Y5TiN6 (C2/m), (010) slab, 10.1 Å film by DFT-PBEsol → computed band gap 0.00 eV
CrClBr2 (C2/m), freestanding sheet, 1 layer by r2SCAN+rVV10+SOC → largest spin moment on one atom 3.013 μB, largest orbital moment on one atom, in size 0.003 μB
cadmium sulphide (R3m), (11-20) slab, 6.2 Å film by DFT-PBEsol → ionization energy 6.02 eV; vs expt.: CdS (P63mc): ionisation energy 7.21 eV
Ca2LaCu (P4mm), (110) slab, 5.1 Å film by r2SCAN+SOC → work function 2.77 eV
LuF3 (Pm-3m), neutral F interstitial, 32-atom cell, Lu-rich by r2SCAN+D3(BJ) (remark: doubtful: it includes the strain energy of another functional's geometry) → formation energy 6.05 eV
potassium trifluorostannate(II) (R-3), O on the F site (OF), 8.33% O by DFT-PBEsol → computed widest gap near the Fermi level 2.466 eV, computed gap between filled and empty levels 0.488 eV
K2CdSbH (P21/m), (010) slab, 9.6 Å film by HSEsol → ionization energy 3.70 eV
HfAl, (110) surface slab, about 12 Å thick, with Ta for the outermost Hf by rev-vdW-DF2 → density of states within about 0.2 eV of the Fermi level 0.689 states/eV per atom